## CH3C(CH2)CH3 adsorbed on W(110)
rev-vdW-DF2 results
zero-point energy change on adsorption: -0.07 eV
net Bader charge on the adsorbate: -0.74 e
work function change on adsorption (one adsorbate per 1.14 nm²): -0.57 eV
highest harmonic wavenumber of the adsorbate: 3004 cm-1

## CO adsorbed on Ru(0001)
rev-vdW-DF2 results
zero-point energy change on adsorption: 0.07 eV
net Bader charge on the adsorbate: -0.24 e
work function change on adsorption (one adsorbate per 1.02 nm²): 0.19 eV
highest harmonic wavenumber of the adsorbate: 1955 cm-1

## c-CH₂CH₂CH₂CH₂CH₂CH₂/Mo(110)
rev-vdW-DF2 results
zero-point energy change on adsorption: -0.07 eV
net Bader charge on the adsorbate: -0.05 e
work function change on adsorption (one adsorbate per 1.12 nm²): -0.74 eV
highest harmonic wavenumber of the adsorbate: 2975 cm-1

## SiH3OC(CH3)(CHC(CH3)(O)) adsorbed on Ru/Si-terminated CsCl-type RuSi(110)
rev-vdW-DF2 results
remark: a lower, chelated state may have been missed
zero-point energy change on adsorption: -0.07 eV
net Bader charge on the adsorbate: -0.79 e
work function change on adsorption (one adsorbate per 0.97 nm²): -0.77 eV
highest harmonic wavenumber of the adsorbate: 3051 cm-1